First-principles data

At the DFT (PBEsol) level, a neutral vacant O site (site 2 of 6) in MgO₂Zn (Pmm2) (32-atom simulation cell, with respect to the elemental phases) shows a formation energy E_f of 4.28 eV.
At the PET-OMat-S (machine-learned potential) level, a neutral vacant Zr site in Sc₃Zr (C2/m) (32-site supercell, μ_Sc at the Sc-rich limit) shows a formation energy E_f of 1.59 eV.
At the DFT (r2SCAN) level, a neutral vacant Ge site in Ge₂SSe₃Y₆ (P-1) (36-atom simulation cell, with respect to the elemental phases) shows a formation energy E_f of 2.99 eV.
According to DFT (PBEsol), a neutral vacant In site (14-fold site) in In₈Mg₄Sr (C2/m) (26-atom simulation cell, with respect to the elemental phases) has a formation energy E_f of 0.75 eV.
According to PET-OMat-S (machine-learned potential), neutral antisite Ga on the Mg sublattice (next to 4 Ga and 8 Mg) in GaMg₆Sn (P4/mmm) (32-atom simulation cell, with respect to the elemental phases) has a formation energy E_f of -0.21 eV.
At the DFT (PBEsol) level, a neutral vacant Sb site (site 5 of 6) in Al₂AsGa₂Sb₃ (Cm) (48-atom simulation cell, with respect to the elemental phases) (remark: doubtful: it relaxed to a cell whose proportions differ from the given one's by over 8%) shows a formation energy E_f of 2.62 eV.
At the rev-vdW-DF2 level, neutral antisite Si on the Ge sublattice (next to 2 Ge and 2 Si) in C₂Ge₅Si₉ (Pm) (32-atom simulation cell, with respect to the elemental phases) (remark: doubtful: it includes the strain energy of another functional's geometry) shows a formation energy E_f of -0.22 eV.
At the PET-OMat-S (machine-learned potential) level, a neutral vacant Y site in BPd₆Y₂ (Fm-3m) (36-atom simulation cell, with respect to the elemental phases) shows a formation energy E_f of 2.86 eV.
At the revTPSS level, a neutral vacant In site in In₂LiPt (Fm-3m) (32-atom simulation cell, with respect to the elemental phases) (remark: doubtful: it includes the strain energy of another functional's geometry) shows a formation energy E_f of 0.86 eV.
At the DFT (LDA) level, a neutral Si vacancy in Ni4GeSi (P4mm) (24-atom cell, from the pure elements) (remark: doubtful: it includes the strain energy of another functional's geometry) shows a formation energy E_f of 3.73 eV.
According to optB88-vdW, neutral interstitial Ta in MoSSe₃Ta (P3m1) (48-atom simulation cell, with respect to the elemental phases) (remark: doubtful: it includes the strain energy of another functional's geometry) has a formation energy E_f of 0.55 eV.
At the r2SCAN+rVV10 level, a neutral Ca-on-Fe antisite in Ba3CaFe2O9 (P-3m1) (30-atom cell, from the pure elements) shows a formation energy E_f of 2.04 eV.
At the hybrid DFT (HSE06) level, neutral antisite Sn on the Ag sublattice in AgSn₂ (I4/mmm) (27-site supercell, μ_Ag at the Ag-rich limit) (remark: doubtful: it includes the strain energy of another functional's geometry) shows a formation energy E_f of 0.19 eV.
At the hybrid DFT (HSE06) level, the neutral O interstitial in CaMg₁₄Zr (P4/mmm) (32-atom simulation cell, with respect to the elemental phases) (remark: doubtful: it includes the strain energy of another functional's geometry) shows a formation energy E_f of -4.20 eV.
At the DFT (PBEsol) level, a neutral vacant O site in LaNi₂O₄ (I4₁/a) (28-atom simulation cell, with respect to the elemental phases) (remark: doubtful) shows a formation energy E_f of 3.15 eV.
According to hybrid DFT (HSE06), a neutral vacant Cu site in Ag₂Cu (P4/mmm) (24-site supercell, μ_Ag at the Ag-rich limit) (remark: doubtful: it includes the strain energy of another functional's geometry) has a formation energy E_f of 0.72 eV.